When the gas-phase reaction e + ZrF4(NH3) → ZrF3(NH3) + F⁺ + 2e is calculated with PBE0-D3(BJ)//ωB97X-D3(BJ) (remark: not checked against measurements), the reaction threshold energy from thermochemistry at 0 K is 24.04 eV.
When LaO(g) + e⁻ → La(g) + O⁻(g) is calculated with ωB97M-V//ωB97X-D3(BJ) (remark: not checked against measurements; includes a large, rough spin-orbit shift; an atom's spin-orbit lowering may be too small), the reaction threshold energy from thermochemistry at 0 K is 6.25 eV.
We ran r2SCAN-D4//ωB97X-D3(BJ) on the fragmentation of gaseous P(NH2)2 into P(NH2) and NH2⁻ upon electron capture (remark: not checked against measurements; a ground state's spin is unsure) and found that its reaction threshold energy from thermochemistry at 0 K is 2.63 eV.
When the dissociative attachment process e + InCl2(NH2) → Cl⁻ + InCl(NH2) in the gas phase is calculated with ωB97M-V//ωB97X-D3(BJ) (remark: not checked against measurements), the reaction threshold energy from thermochemistry at 0 K is 0.30 eV.